Computed values

HSE predicts that LaYO3 [R3] (remark: doubtful: a label or description may not fit the structure that was computed) has an energy per atom referenced to the R-3-ordered phase with 61% unlike pairs of 2.906 meV/atom.